Calculated properties

compound, space group, case, functional, remark, energy of substitution [eV]
Pb5SSe4, "C2/m, no. 12", "Sb_{Pb} center (site 1 of 3), 1 of 15 replaced", MACE-MPA-0 (machine-learned potential), -, 0.9
LaN3O6, "R3m, no. 160", "Hf_{La} center, 1 of 5 replaced", DFT (r2SCAN), -, 3.1
wurtzite indium nitride, "P6_3mc, no. 186", "C_{N} center, 1 of 18 replaced", DFT (PBEsol), -, 3.3
InAl4As4Sb, Imm2, "Si substituting for Al (site 2 of 4), 1 in 12", DFT (LDA), -, 1.5
GaAlCdS4, "P2, no. 3", "Bi_{Cd} center (site 2 of 2), 1 of 4 replaced", DFT (PBE), -, 2.3
Pt2NaSe3, "P6_3mc, no. 186", "Sb_{Se} center (site 2 of 2), 1 of 12 replaced", DFT (PBEsol), -, 1.1
Al3GaInAs5, "R3m, no. 160", "Sn_{In} center, 1 of 4 replaced", PET-OMat-S (machine-learned potential), -, 0.4
palladium thiophosphate, "P-3m1, no. 164", "As_{P} center, 1 of 4 replaced", PBE+D3(BJ), -, 1.1
NbMoSe2Te2, P3m1, "Al substituting for Mo, 1 in 4", PET-OMat-S (machine-learned potential), doubtful: it includes the strain energy of another functional's geometry, 1.5
Ga2InN3, "Cm, no. 8", "Cd_{In} center (site 1 of 2), 1 of 4 replaced", PBE+D3(BJ), doubtful: it includes the strain energy of another functional's geometry, 2.0
hafnium ditelluride, -, "Sb_{Te} center in a sheet, 1 of 24 replaced", DFT (PBE), doubtful, 1.4
ZnNi2O4, I41/a, "In substituting for Zn, 1 in 4", DFT (r2SCAN), doubtful: it includes the strain energy of another functional's geometry, -0.3
BiScO3, "R3c, no. 161", "Fe_{Sc} center, 1 of 6 replaced", DFT (PBEsol), doubtful: it includes the strain energy of another functional's geometry, 6.0
beta-silicon nitride, -, "Sb_{Si} center, 1 of 12 replaced", DFT (PBE), -, 6.9
In2PAs, P1, "Ge substituting for P (site 3 of 3), 1 in 6", DFT (PBE), -, 1.2
zinc-blende SiGe, F-43m, "Sb substituting for Si, 1 in 16", PW91, doubtful: it includes the strain energy of another functional's geometry, 1.1